compound	symmetry	method	remark	mixing energy relative to ScBiO4 and ScSbO4 in the Cmmm structure [meV/atom]
Sc2BiSbO8	Immm	WC	doubtful: it includes the strain energy of another functional's geometry	1.215